DFT results

Task: estimate the PET-OMat-S (machine-learned potential) result for Lu8Si5C [I-4] (on the lattice of Sc8Si5C).
Answer: lowest zone-center optical phonon frequency (negative if imaginary) 60.37 1/cm

Q: What does PET-OMat-S+D3(BJ) (machine-learned potential) give for ordered Mg0.125Zn0.875S0.625Se0.375 [P3m1]?
A: The stiffness matrix element C44 is 22.87 GPa, the isotropic Poisson ratio (VRH) is 0.318, the longitudinal acoustic velocity (polycrystalline average) is 4.933 km s⁻¹, the isotropic aggregate VS is 2.549 km s⁻¹ and the θD from elastic constants is 308.0 K.

Q: What does DFT (PBEsol) give for LaMn2GeSi [I4mm]?
A: The lattice parameter along the a axis is 3.981 Å, the unit cell dimension c is 10.69 Å, the density is 6.851 g/cm^3 and the average nearest-neighbor distance ⟨dNN⟩ is 2.515 Å.

Task: estimate the MACE-MPA-0 (machine-learned potential) result for La6Sn3O2 [I4/mmm].
Answer: mean atomic volume 29.3 Å³/atom